Computed values

| Formula | Space group | System | Theory | Remark | Result |
|---|---|---|---|---|---|
| (001) lanthanum iodide surface | Cmcm, No. 63 | I-terminated, with LaI beneath, from the bulk band edges | r2SCAN+rVV10 | - | electron affinity 4.25 eV |
| Dy2O3 | Ia-3 | N on O's site | HSE06 | 4f levels left out | triple donor level (2+/3+) above E_v 1.10 eV; triple donor level (2+/3+) below E_c 4.38 eV; acceptor level (1-/0) above E_v 2.38 eV; acceptor level (1-/0) below E_c 3.11 eV |
| CoP2 | P21/c | (100) surface, ending in P over Co | r2SCAN | - | outward relaxation of surface P atoms relative to the slab center -0.16 Å |
| (110) ordered Mg0.25Hg0.25Zn0.5S surface | I-42m, No. 121 | Zn2S2-terminated, with MgHgS2 beneath, from the bulk band edges | HSE06 | - | electron affinity 4.16 eV |
| AuO2F | C2221, No. 20 | - | HSE06 | - | computed monolayer band gap 2.34 eV |
| BiSbTe3 | P2/m, No. 10 | - | HSE06 | - | computed monolayer band gap 1.21 eV |
| (100) tetragonal zircon bismuth vanadate surface | - | O-terminated, with BiVO2 beneath | r2SCAN | - | outward relaxation of surface O atoms relative to the slab center -0.07 Å |
| cesium hexafluorohafnate | P-3m1, No. 164 | Nb on the Hf site | r2SCAN with HSE06 band edges | - | no. of unpaired e⁻ (charge +1) 0.00; no. of unpaired e⁻ (charge 0) 1; no. of unpaired e⁻ (charge -1) 2; no. of unpaired e⁻ (charge -2) 3 |
| GaPdSrBa | R3m, No. 160 | - | r2SCAN+rVV10 | - | E_exfol 34.2 meV/Å²; exfoliation energy 148 meV atom⁻¹; exfoliation energy for a more favorable stacking order 34.7 meV/Å²; N(E_F) of the monolayer 0.77 per eV per atom; Φ_monolayer 2.75 eV |
| (010) Ir3Y2Si5 surface | Ibam, No. 72 | Si-terminated, with Ir beneath | r2SCAN | - | average surface stress (f_xx + f_yy)/2 (positive in tension) 1.3 N/m |
| SnHgCu2Te4 | I-42m, No. 121 | H interstitial, at the allowed chemical potentials that minimize its formation energy | r2SCAN+rVV10 with HSE06 band edges | - | defect formation energy at mid-gap 1.61 eV |
| (001) anti-Ruddlesden-Popper Ca4P2O surface | - | Ca-terminated, with P beneath | r2SCAN | - | E_SS − E_V (filled surface states) 0.12 eV; average surface stress (f_xx + f_yy)/2 (positive in tension) 1.2 N/m |